Calculated properties

Calculations on the reaction O-Zr(NMe2)3* + OH → O-Zr(NMe2)2(OH)* + NMe2 (ligand's substitution by a radical; following O-H* + Zr(NMe2)4 → O-Zr(NMe2)3* + HNMe2; the grafted Zr is bonded to one O and one OH of the surface) on hydroxylated (101) surface of α-cristobalite SiO2, 4.9 OH nm⁻², all single silanols (in-plane supercell area 1.63 nm²) with r²SCAN+rVV10 (remark: the starting surface has a lower form) yield a d_Zr-O (new bond, final state) of 2.03 Å.

Calculations on the reaction O-Zr(C5H5)(NMe2)2* + H2O → O-Zr(C5H5)(NMe2)(OH)* + HNMe2 (co-reactant's ligand exchange; following O-H* + ZrCp(NMe2)3 → O-Zr(C5H5)(NMe2)2* + HNMe2; the grafted Zr is bonded to one O and one OH of the surface) on a-HfO2 (6.7 OH/nm²) (A_cell = 1.19 nm²) with r²SCAN+rVV10 (remark: one patch of a glass that a learned potential made) yield a d_Zr–O (newly formed bond, final state) of 2.05 Å and a d_H–O (newly formed bond, final state) of 0.99 Å.